Simulation summary

transition-state theory on rev-vdW-DF2//r2SCAN+rVV10 (no better than guessing on published processes) gives the initial uptake of dichlorobis(cyclopentadienyl)hafnium after the inhibitor (dimethylamino)trimethylsilane (100 Pa; a layer with a one-molecule gap in each cell wherever it stays) on pristine Cu(111) compared to a-HfO2 with a surface OH density of 6.7 per nm² (precursor pressure of 10 Pa) (remark: this method missed its lab check on sticking probabilities; first steps on ideal surfaces, not a film's selectivity; one patch of a glass that a learned potential made; the limits are for a further step that takes 1 s or no time; this approach missed its lab check on selectivity; uptake on Cu(111) may be too high; uptake on HfO2 is rough) a log10 uptake-rate ratio, Cu(111) over HfO2, at 150 °C (lower bound) of 2.5, a log10 uptake-rate ratio, Cu(111) over HfO2, at 250 °C (lower bound) of 0.4, a maximum log10 ratio of uptake rates, Cu(111) over HfO2, at 150 °C (upper bound) of 9.4 and a maximum log10 ratio of uptake rates, Cu(111) over HfO2, at 250 °C (upper bound) of 7.5.